First-principles data

compound & space group & system & functional & electron affinity (EA) [eV] \\
\hline
LiH & Fm-3m & (110) surface, 9.9 Å film & PBE & 1.12 \\
ordered AlP0.5As0.5(11-20) slab & R3m, rhombohedral & d_slab = 7.9 Å & LDA & 4.52 \\